Simulation summary

| formula | symmetry | case | functional | remark | calculated electronic band gap [eV] | experiment |
|---|---|---|---|---|---|---|
| intermetallic Cs2LiLaBi2 | P3m1, #156 | - | HSE06 | - | 0.00 | - |
| rubidium thulium oxide RbTmO2 | R-3m, #166 | - | HSE06 | 4f levels left out | 5.15 | - |
| barium indium bromide Ba2InBr5 | I4/mcm, #140 | - | HSE06 | - | 4.00 | - |
| BaYAgTe3 | Cmcm | - | HSEsol | - | 1.23 | - |
| barium cerium selenide Ba3CeSe7 | Imm2, #44 | - | HSE06 | - | 1.76 | - |
| Li3MnF7 | R3m | - | r2SCAN+U | - | 2.89 | - |
| potassium zinc fluoride K2ZnF4 | I4/mmm, #139 | - | HSE06 | - | 6.79 | - |
| PtPoO4 | C2/m, #12 | - | r2SCAN+rVV10 | - | 1.51 | - |
| lanthanum gold bromide LaAuBr6 | C2, #5 | spin-restricted | r2SCAN+rVV10 | - | 1.11 | - |
| rubidium aluminum titanium oxide RbAlTi2O6 | Immm, #71 | - | HSE06 | - | 4.81 | - |
| gadolinium osmium boride GdOsB4 | Pbam, #55 | - | r2SCAN | - | 0.00 | - |
| magnesium sulfide MgS2 | Pa-3, #205 | - | an optimally tuned hybrid | - | 4.29 | - |
| Cs2SiSe3 | C2/m, #12 | - | HSEsol | - | 3.11 | - |
| indium protactinium fluoride InPaF6 | Cmme, #67 | - | HSE06 | - | 2.74 | - |
| FeSr2O3I | I4mm, #107 | - | r2SCAN+U+rVV10 | - | 3.14 | - |
| cesium potassium lanthanum phosphide Cs2KLaP2 | Ibam, #72 | start: r²SCAN | GW (G₀W₀@r2SCAN) | - | 2.37 | - |
| rubidium protactinium sulfide RbPaS3 | C2/m, #12 | - | HSE06 | - | 2.82 | - |
| rubidium thallium indium selenide Rb2TlInSe4 | I-42m, #121 | - | HSE06 | - | 2.24 | - |
| BaCaPb | P-62m | - | r2SCAN | - | 0.00 | - |
| Li4NCl | R-3m, #166 | - | HSE06 | - | 2.84 | - |
| V4C3 | Pm-3m | - | r2SCAN | - | 0.00 | - |
| sodium calcium iron oxide NaCa2Fe3O9 | P-3c1, #165 | - | r2SCAN | - | 0.00 | - |
| AcAlCl6 | Cc | - | HSE06 | - | 6.44 | - |
| AuTeCl7 | P-1, #2 | - | HSE06 | - | 2.65 | - |
| LiLaOTe | P4/nmm | - | HSE06 | - | 2.97 | - |
| intermetallic La3RuIn | Pm-3m, #221 | - | r2SCAN | - | 0.00 | - |
| lanthanum thulium oxide La2Tm4O9 | R-3, #148 | - | HSE06 | 4f levels left out | 4.88 | - |
| lead magnesium tungsten oxide Pb2MgWO6 | Cm, #8 | - | r2SCAN+rVV10 | - | 2.56 | - |
| thallium iridium sulfide TlIrS2 | R-3m, #166 | - | HSE06 | - | 0.52 | - |
| LiIrS2 | P-3m1 | - | HSE06 | - | 2.19 | - |
| NaSbO3 | Fd-3m, #227 | - | PBEsol | - | 1.70 | NaSbO3 (ilmenite, R-3): band gap = 3.6 eV |
| yttrium copper sulfide YCuS2 | P2_12_12_1, #19 | - | HSE06 | - | 2.11 | - |